Calculated properties

tetragonal TlLi4I5 in I4/m, No. 87 by r2SCAN+rVV10 => magnetic moment 0.00 μB/atom